crystal; symmetry; functional; mean Ti Bader volume [Å^3]; mean Pt Bader volume [Å^3]; mean N Bader volume [Å^3]
Ti4PtN2; Cmcm; r2SCAN; 9.6; 25.0; 12.0